silicon oxide phosphate (space group R$\bar{3}$, #148) | r2SCAN meta-GGA | fraction of the full-spectrum IR intensity in the strongest line between 770 and 1250 cm⁻¹ 14 % | integrated molar absorption coefficient of the strongest IR line from 770 to 1250 cm⁻¹ 4381 km/mol per formula unit | volume-normalised total infrared band strength in the range 770–1250 cm⁻¹ 44.12 km/mol per Å³
Li$_2$Si$_3$B$_2$O$_{10}$ (space group C2, #5) | r2SCAN meta-GGA | fraction of the full-spectrum IR intensity in the strongest line between 770 and 1250 cm⁻¹ 9 % | integrated molar absorption coefficient of the strongest IR line from 770 to 1250 cm⁻¹ 1189 km/mol per formula unit | volume-normalised total infrared band strength in the range 770–1250 cm⁻¹ 60.74 km/mol per Å³